DFT results

| Formula | System | Theory | Remark | Reverse barrier [eV] |
|---|---|---|---|---|
| bare (1̄11) surface of monoclinic HfO₂ | etch step *HfCl + HCl(g) → *HfCl-Cl + H (on 1 O) (HCl splitting its H-Cl bond; once the site has reacted with 1 HCl), surface unit cell of 1.31 nm² | r²SCAN+rVV10 | not checked against measurements; a higher saddle may lie on the way; a lower path may exist; other bonds change too; the product isn't quite the equation's; the saddle covers only a later part of the step; the saddle covers only part of the step | 0.29 |